Calculated properties

cleavage of the Sc–O bond by aqueous OH⁻ in the ScCl2(H2O)-OSc(OH)2(H2O) cluster model of Sc2O3, reactants plus 3 explicit H2O, etchant conc. 1 M, hydrolysis route by ωB97M-V/SMD//B3LYP-D4 (remark: this method missed its lab check; the metal has fewer neighbors than in many solids, so may react far more easily than its film; the metal may hold too few waters; ωB97M-V's barriers on metals are below measured ones; forms with a further bridge, which can be much lower, were left out) => gas-phase electronic energy term in the Gibbs free energy barrier ΔG‡ at 25 °C 17.7 kJ mol⁻¹, implicit solvation term in ΔG‡ (25 °C) 33.1 kJ mol⁻¹, zero-point vibrational energy (ZPVE) contribution to the Gibbs energy of activation at 25 °C -0.6 kJ mol⁻¹, thermal enthalpy term in the activation free energy at 25 °C -3.8 kJ mol⁻¹, -TΔS term in the Gibbs free energy barrier at 25 °C 7.8 kJ mol⁻¹
reaction of VO(OH)2–OVO(OH)2 (model compound for V2O5) with HF and the H3O⁺ ion that cleaves the V–O linkage in water, with 3 extra waters treated explicitly, 1 mol L⁻¹ preassembled etchant, metal first coordinates the incoming group by ωB97M-V/SMD//B3LYP-D4 (remark: this method missed its lab check; the metal has fewer neighbors than in many solids, so may react far more easily than its film; the metal may hold too few waters; ωB97M-V's barriers on metals are below measured ones; forms with a further bridge, which can be much lower, were left out) => gas-phase electronic energy term in the Gibbs free energy barrier ΔG‡ at 25 °C -84.4 kJ mol⁻¹, implicit solvation term in ΔG‡ (25 °C) 55.3 kJ mol⁻¹, zero-point vibrational energy (ZPVE) contribution to the Gibbs energy of activation at 25 °C 11.4 kJ mol⁻¹, thermal enthalpy term in the activation free energy at 25 °C -2.3 kJ mol⁻¹
attack of HF2⁻, accompanied by NH4⁺, that cleaves the Ge–Si bond of Ge(OH)3-SiH3 (a molecular model of SiGe) in water, explicit solvation by 3 extra waters, 1 molar etchant in preassociated form, associative channel by ωB97M-V/SMD//B3LYP-D4 (remark: this method missed its lab check; ωB97M-V's barriers for Ge and SiGe are far above those from measured etch rates) => gas-phase electronic energy term in the Gibbs free energy barrier ΔG‡ at 25 °C 96.3 kJ mol⁻¹, implicit solvation term in ΔG‡ (25 °C) 2.9 kJ mol⁻¹, zero-point vibrational energy (ZPVE) contribution to the Gibbs energy of activation at 25 °C 6.1 kJ mol⁻¹, thermal enthalpy term in the activation free energy at 25 °C -3.9 kJ mol⁻¹, -TΔS term in the Gibbs free energy barrier at 25 °C 60.8 kJ mol⁻¹
HF-mediated In–As bond scission in the InAs model cluster In(OH)2(H2O)-AsH2 in water, 2 additional explicit H₂O, etchant at 1 mol L⁻¹, path starting with binding of the new group at the metal center by ωB97M-V/SMD//B3LYP-D4 (remark: this method missed its lab check; the metal has fewer neighbors than in many solids, so may react far more easily than its film; the metal may hold too few waters; ωB97M-V's barriers on metals are below measured ones) => gas-phase electronic energy term in the Gibbs free energy barrier ΔG‡ at 25 °C 164.4 kJ mol⁻¹, implicit solvation term in ΔG‡ (25 °C) -50.4 kJ mol⁻¹, zero-point vibrational energy (ZPVE) contribution to the Gibbs energy of activation at 25 °C -14.6 kJ mol⁻¹, thermal enthalpy term in the activation free energy at 25 °C -1.9 kJ mol⁻¹, -TΔS term in the Gibbs free energy barrier at 25 °C 5.2 kJ mol⁻¹
cleavage of the Hf–O bond by aqueous HF2⁻ in the Hf(OH)3-OHf(OH)3 cluster model of HfO2, 3 additional explicit H₂O, etchant at 1 mol L⁻¹, path starting with binding of the new group at the metal center by ωB97M-V/SMD//B3LYP-D4 (remark: this method missed its lab check; the metal has fewer neighbors than in many solids, so may react far more easily than its film; the metal may hold too few waters; ωB97M-V's barriers on metals are below measured ones; forms with a further bridge, which can be much lower, were left out) => gas-phase electronic energy term in the Gibbs free energy barrier ΔG‡ at 25 °C 43.4 kJ mol⁻¹, implicit solvation term in ΔG‡ (25 °C) 20.8 kJ mol⁻¹, zero-point vibrational energy (ZPVE) contribution to the Gibbs energy of activation at 25 °C -1.6 kJ mol⁻¹, thermal enthalpy term in the activation free energy at 25 °C 0.4 kJ mol⁻¹, -TΔS term in the Gibbs free energy barrier at 25 °C -2.3 kJ mol⁻¹
aqueous oxidation of the Si-H bond of Si(OSiH3)(SiH3)2-H (a cluster model of silicon's native oxide) by peracetic acid with HF, 1 mol dm⁻³ preassociated etchant, 3 further water molecules treated explicitly, oxidation in more than one elementary step by ωB97M-V/SMD//B3LYP-D4 (remark: this method missed its lab check) => gas-phase electronic energy term in the Gibbs free energy barrier ΔG‡ at 25 °C 49.7 kJ mol⁻¹, implicit solvation term in ΔG‡ (25 °C) 0.6 kJ mol⁻¹, zero-point vibrational energy (ZPVE) contribution to the Gibbs energy of activation at 25 °C -1.1 kJ mol⁻¹, thermal enthalpy term in the activation free energy at 25 °C -3.3 kJ mol⁻¹, -TΔS term in the Gibbs free energy barrier at 25 °C 63.5 kJ mol⁻¹
attack of two HF molecules in water that cleaves the Si–O bond of Si(OSiH3)2(OH)-OH (a molecular model of SiO2), explicit solvation by 3 extra waters, 1 molar etchant in preassociated form, associative channel by ωB97M-V/SMD//B3LYP-D4 (remark: this method missed its lab check) => gas-phase electronic energy term in the Gibbs free energy barrier ΔG‡ at 25 °C -20.1 kJ mol⁻¹, implicit solvation term in ΔG‡ (25 °C) 1.4 kJ mol⁻¹, zero-point vibrational energy (ZPVE) contribution to the Gibbs energy of activation at 25 °C 16.7 kJ mol⁻¹, thermal enthalpy term in the activation free energy at 25 °C -4.3 kJ mol⁻¹, -TΔS term in the Gibbs free energy barrier at 25 °C 66.7 kJ mol⁻¹
HF-mediated Si–O bond scission in the SiO2 model cluster Si(OH)2F-OSiH3 in water, explicit solvation by 4 further H2O, 1 mol dm⁻³ etchant, by an associative mechanism by ωB97M-V/SMD//B3LYP-D4 (remark: this method missed its lab check) => gas-phase electronic energy term in the Gibbs free energy barrier ΔG‡ at 25 °C -4.3 kJ mol⁻¹, implicit solvation term in ΔG‡ (25 °C) -28.1 kJ mol⁻¹, zero-point vibrational energy (ZPVE) contribution to the Gibbs energy of activation at 25 °C 10.1 kJ mol⁻¹, thermal enthalpy term in the activation free energy at 25 °C -4.6 kJ mol⁻¹, -TΔS term in the Gibbs free energy barrier at 25 °C 65.5 kJ mol⁻¹